- Ba2CoRhGa6 (R-3m): r2SCAN meta-GGA elastic modulus c11 114 GPa, elastic modulus c12 49.2 GPa, elastic modulus c13 57.0 GPa, elastic modulus c33 104 GPa, elastic modulus c44 58.4 GPa, elastic modulus c14 -17.0 GPa